DFT results

RPBE//rev-vdW-DF2 run on elementary step HCO* + * → CH* + O* on θ-CuAl2(001) with Al termination (remark: not checked against measurements) finished: ΔEr (each adsorbed species calculated separately) = -1.88 eV
LAK ΔSCF on r2SCAN geometries run on a-InGaZnO (In:Ga:Zn = 2:1:1), In atom (neighbours O at 2.08, 2.14, 2.19, 2.19, 2.22 and 2.38 Å; nearest metal Zn at 3.18 Å), defect-free, quenched sample 1 (remark: not checked against measurements; a learned potential made the glass) finished: In 3d chemical shift in binding energy, referenced to the average of all In sites in the defect-free film = -0.25 eV
optB88-vdW//r2SCAN+rVV10 run on clean TiN(100), reaction Ru(tmm)(CO)3 → Ru(tmm)(CO)2* + CO* (Ru(tmm)(CO)3 = tricarbonyl(trimethylenemethane)ruthenium) at a full inhibitor layer of butanal (bound by butanal → C4H7O* + ½ H2; 5.6 per nm²), 1.78 nm² cell (remark: not checked against measurements; a higher saddle may lie on the way; from a constrained structure, not a true saddle; the inhibitors move aside, over an unknown barrier) finished: transition-state energy relative to the separated reactants = 1.80 eV, ΔETS, inhibited minus uninhibited surface, each at its best site = 2.37 eV
r2SCAN ΔSCF on r2SCAN+rVV10 geometries run on bare (-111) surface of monoclinic ZrO2, surface O atom (bonded to 2 Zr, and to Si of the adsorbate; 0.1 Å above the adsorbate-free surface's top heavy atom) beside reacted SiMe3Cl (split into C3H9Si (on O) and Cl (on Zr)), coverage 0.75 per nm² (remark: its lab check passed, but had no case like this; other products may be lower) finished: O 1s core ionization energy (relative to the vacuum level of the surface with no adsorbate, calibrated using one experimental peak) = 535.93 eV, O 1s chemical shift referenced to the substrate's own O 1s line = 0.78 eV, O 1s CLS in the initial-state approximation, relative to the substrate peak = 0.06 eV, O 1s final-state shift vs. the substrate line = 0.72 eV